Calculated properties

Crystal & Symmetry & System & Method & Remark & Result \\
\hline
C7H5As & Pc, #7 & - & HSE06+D3 & doubtful & hole eff. mass (directional harmonic avg.) 1.976 m_e \\
sulphur & Cmcm, #63 & at 6 gigapascals & vdW-DF2 & doubtful & hole eff. mass (directional harmonic avg.) 0.399 m_e \\
BiTlF6 & Fm-3m, #225 & - & HLE17 & - & hole eff. mass (directional harmonic avg.) 0.921 m_e \\
Sn3HfS3Se5 & P3m1 & - & rev-vdW-DF2 & - & hole eff. mass (directional harmonic avg.) 0.686 m_e \\
HfZr2SiO8 & Pmmn, #59 & - & GAM & - & hole eff. mass (directional harmonic avg.) 2.416 m_e \\
LiYTi2O6 & R3 & - & r²SCAN+rVV10 & doubtful & hole eff. mass (directional harmonic avg.) 6.098 m_e \\
Si3GeO8 & I-42m, #121 & - & rev-vdW-DF2 & - & hole eff. mass (directional harmonic avg.) 2.635 m_e \\
GaBPAs & R3m, #160 & - & optB88-vdW & - & hole eff. mass (directional harmonic avg.) 0.206 m_e; VRH shear modulus G 67.75 GPa; modulus of elasticity (Hill average) 162.5 GPa; single-crystal elastic constant C11 182.8 GPa; single-crystal elastic constant C12 42.71 GPa \\